Calculated properties

MgF2 in P42/mnm, temperature: 300 / Boltzmann equation in PET-MAD, on a structure that the potential relaxed and DFT didn't / average κL at room temperature (MLIP, BTE) 22.75 W/(m K) / MLIP-BTE lattice thermal conductivity κL in the best-conducting direction at room temperature 29.86 W/(m K) / lowest directional lattice thermal conductivity at room temperature from the Boltzmann transport equation with a machine-learning interatomic potential 19.20 W/(m K) / lattice thermal conductivity anisotropy ratio κ_max/κ_min at room temperature (BTE, machine-learned potential) 1.56 / orientation-averaged phonon thermal conductivity at room temperature excluding phonon-isotope scattering (BTE with MLIP force constants) 23.10 W/(m K) / MLIP-BTE average phonon linewidth normalized by frequency at room temperature 1.10 % [experimental value: thermal conductivity = 15 W/(m K) (293 K)]